DFT results

Formula & Functional & Conduction band discontinuity ΔEc (positive if higher in AlAs0.5Sb0.5) [eV] & Valence band discontinuity ΔEv (positive if higher in InP) [eV] & Theoretical energy gap of InP [eV] & Theoretical energy gap of AlAs0.5Sb0.5 [eV] \\
\hline
InP/AlAs0.5Sb0.5 on InP(001) & HSE06+SOC & 0.622 & -0.440 & 1.38 & 1.57 \\